First-principles data

[DFT (r2SCAN)] trigonal TiNi3Al2 in P-3m1: crystallographic density D_x = 6.28 g/cm3, decomposition energy (negative if stable) = 9 meV per atom, cohesive energy (E_coh) = 4.94 eV per atom, DOS at E_F = 0.30 per eV per atom
[DFT (r2SCAN)] orthorhombic Hf3Rh4Si4 in Immm: crystallographic density D_x = 10.43 g/cm3, decomposition energy (negative if stable) = 26 meV per atom, cohesive energy (E_coh) = 6.47 eV per atom, DOS at E_F = 0.45 per eV per atom
[DFT (r2SCAN)] monoclinic Sc3Te2Se2 in C2/m: crystallographic density D_x = 5.10 g/cm3, decomposition energy (negative if stable) = 19 meV per atom, cohesive energy (E_coh) = 4.78 eV per atom, DOS at E_F = 0.33 per eV per atom
[r²SCAN+rVV10] HfSe3 in P21/m: crystallographic density D_x = 7.30 g/cm3, decomposition energy (negative if stable) = -14 meV per atom, cohesive energy (E_coh) = 4.87 eV per atom
[DFT (r2SCAN)] hexagonal LaPd2Al3 in P6/mmm: crystallographic density D_x = 6.45 g/cm3, decomposition energy (negative if stable) = -41 meV per atom, cohesive energy (E_coh) = 4.70 eV per atom, DOS at E_F = 0.43 per eV per atom
[DFT (r2SCAN)] monoclinic PbCu2CdSeS3 in Cm: crystallographic density D_x = 5.65 g/cm3, decomposition energy (negative if stable) = 104 meV per atom, cohesive energy (E_coh) = 3.29 eV per atom, DOS at E_F = 0.19 per eV per atom
[DFT (r2SCAN)] SrScIO6 in P312: crystallographic density D_x = 4.53 g/cm3, decomposition energy (negative if stable) = -42 meV per atom, cohesive energy (E_coh) = 4.77 eV per atom
[DFT (r2SCAN)] RbNbTeO6 in Imma: crystallographic density D_x = 4.89 g/cm3, decomposition energy (negative if stable) = -93 meV per atom, cohesive energy (E_coh) = 5.00 eV per atom
[DFT (r2SCAN)] hexagonal HfNiGa in P-62m: crystallographic density D_x = 11.26 g/cm3, decomposition energy (negative if stable) = -65 meV per atom, cohesive energy (E_coh) = 5.31 eV per atom, DOS at E_F = 0.25 per eV per atom
[r²SCAN+rVV10] orthorhombic AgSbS in Pnma: crystallographic density D_x = 5.45 g/cm3, decomposition energy (negative if stable) = 72 meV per atom, cohesive energy (E_coh) = 3.12 eV per atom
[r²SCAN+U] triclinic Li4Ni3Ti3Nb2O16 in P1: crystallographic density D_x = 4.35 g/cm3, decomposition energy (negative if stable) = 33 meV per atom
[DFT (r2SCAN)] NiNb3S6 in P6322: crystallographic density D_x = 5.04 g/cm3, decomposition energy (negative if stable) = -9 meV per atom, cohesive energy (E_coh) = 5.36 eV per atom, DOS at E_F = 0.37 per eV per atom; vs lab value: density = 5.15 g/cm³ (X-ray)